Computed values

Ge4 Rh2 Sc3 in C2/m, No. 12 by r²SCAN -> interband ε2 (3 eV) 13, interband ε2 (5 eV) 10